Simulation summary

ordered Hf0.5Ti2.5MoGa2 [C2/m, No. 12], +2.4% isotropic strain within the (001) plane by r2SCAN -> average volume per atom 17 Å³ per atom
ZnHfN2 [R-3m] by HSE06 -> calculated bandgap 2.6 eV
intermetallic PtAuAg2 [P4mm, No. 99] by PBEsol -> formation energy from the elements 0.0 eV atom⁻¹
Hg3SeTe2 [P3m1, No. 156] by PET-OMat-S (machine-learned potential) -> formation energy from the elements -0.2 eV atom⁻¹
ordered Sn0.125Si0.375Ge0.5 [Pm, No. 6] by HSE06 -> enthalpy of mixing ΔH_mix from the Pmna end members SnGe and SiGe 31.42 meV atom⁻¹
ordered AuSeBr0.75Cl0.25 [P1, No. 1] by PBEsol -> average volume per atom 28 Å³ per atom
BeZn4Se3Te2 [Imm2], -1.5% uniaxial strain along [010], other dimensions held by r2SCAN+SOC -> strain energy 1.867 meV atom⁻¹, applied uniaxial stress (σ > 0 for tension) -1.697 GPa
scandium ruthenium cobalt carbide (ScRuCo2C) [P4/mmm, No. 123], -2% isotropic strain within the (001) plane by r2SCAN -> total magnetic moment per atom 0.2 μB/atom
potassium rhodium fluoride (KRhF6) [R-3, No. 148], at 15 GPa by r2SCAN -> volume change -24.16 %
ordered Sr0.5Ca0.5Ag2S2 [C2/m, No. 12], cell parameters taken from BaCaAg4S4 by DD-RSH-CAM -> calculated smallest direct gap 2.163 eV
B2 IrAl [Pm-3m], -2.25% uniaxial strain along [001] by r2SCAN -> lowest optical-branch frequency at the BZ center (negative for an imaginary mode) 298.6 1/cm
aluminum niobium oxide (AlNbO4) [C2/c, No. 15] by PBEsol (remark: without LO-TO splitting) -> maximum zone-center phonon frequency (no LO-TO splitting) 811 1/cm
MgGa2Se3Te [P1, No. 1] by r2SCAN -> average volume per atom 27 Å³ per atom
ordered Cd0.2Hg0.4Zn0.4Se [I-4m2, No. 119] by r2SCAN -> electron band mass 0.05 m_0
intermetallic Ca2PtCu3 [R-3m, No. 166] by LDA -> mean density of states in a window of roughly ±0.2 eV centred on EF 0.478 states/eV per atom
intermetallic HfAu5 [P-62m, No. 189] by revTPSS -> mean density of states in a window of roughly ±0.2 eV centred on EF 0.500 states/eV per atom
KBO2 [I-42d, No. 122] by PBEsol -> electron band mass 0.49 m_0
ScSeCl [F-43m, No. 216] by PBEsol+SOC -> electron band mass 1.32 m_0
TaRu2Ag [I-4m2] by r2SCAN+rVV10 -> formation energy from the elements 0.2 eV atom⁻¹
intermetallic AuIn [Pm-3m, No. 221] by r2SCAN+rVV10 -> average volume per atom 20 Å³ per atom
SnGe6Si [I-4], +3% biaxial strain in the (001) plane by HSE06 -> calculated smallest direct gap 0.227 eV, strain energy 17.59 meV atom⁻¹, direction-averaged in-plane stress σip (positive for tension) 4.069 GPa
AuAsS2 [Pm, No. 6], cell parameters taken from AuPS2 by BEEF-vdW -> lowest optical-branch frequency at the BZ center (negative for an imaginary mode) 68.89 1/cm
lutetium scandium gold oxide (LuScAu2O6) [P2/m, No. 10], +4.5% isotropic strain within the (100) plane by PET-MAD-S 1.6 (machine-learned potential) (remark: without LO-TO splitting) -> maximum zone-center phonon frequency (no LO-TO splitting) 732 1/cm
intermetallic Cd2Al [P-62m, No. 189] by HISS -> average volume per atom 21 Å³ per atom
ordered Mg0.2Cd0.8Se0.2S0.8 [I-4, No. 82] by HSE06 -> calculated bandgap 2.4 eV
tin silicide (SnSi5) [P3m1, No. 156], +3% isotropic strain within the (0001) plane by optB88-vdW -> average volume per atom 24 Å³ per atom
In4BAs3Sb2 [Cm, No. 8] by PBEsol -> G_VRH 28.69 GPa, modulus of elasticity (Hill average) 73.73 GPa, VRH Poisson's ratio 0.285, Vickers hardness (empirical model) 4.332 GPa, isotropic aggregate VP 4.060 km s⁻¹, transverse acoustic velocity vT in polycrystalline form 2.227 km s⁻¹
silver cadmium tin telluride (Ag2CdSnTe4) [I-42m, No. 121] by PET-OMAD-S+D3(BJ) (machine-learned potential) -> average volume per atom 32 Å³ per atom
intermetallic Mo2RuAl3 [P63/mmc, No. 194] by HSE06 -> calculated bandgap 0.0 eV
cadmium zinc mercury selenide (Cd4ZnHgSe6) [P1, No. 1] by MS2 (remark: doubtful: it includes the strain energy of another functional's geometry) -> formation energy from the elements -0.5 eV atom⁻¹
intermetallic SrIrCuZn [R3m, No. 160] by PET-OMAD-S (machine-learned potential) (remark: without LO-TO splitting) -> maximum zone-center phonon frequency (no LO-TO splitting) 244 1/cm
D022 NbAl3, uniaxial strain ε = -1.5% along [100] by HSE06 -> calculated bandgap 0.0 eV [measured: unstrained NbAl3 (tI8 (Al3Ti type), I4/mmm): band gap = 0 eV (a metal, no gap)]